crystal, space group, method, result
rhombohedral InYO3, "R3c, rhombohedral", PBEsol, single-crystal elastic constant C13 102.7 GPa; single-crystal elastic constant C33 175.9 GPa; single-crystal elastic constant C44 58.06 GPa; νH 0.331; polycrystalline longitudinal elastic wave velocity vl 6.043 km/s; polycrystalline transverse sound velocity 3.036 km/s
rhombohedral SnFe2PbO6, "R3, rhombohedral", PBE, single-crystal elastic constant C13 65.61 GPa; single-crystal elastic constant C33 160.9 GPa; single-crystal elastic constant C44 34.19 GPa; max. atomic spin moment ms 3.748 Bohr magnetons; νH 0.332; polycrystalline longitudinal elastic wave velocity vl 4.947 km/s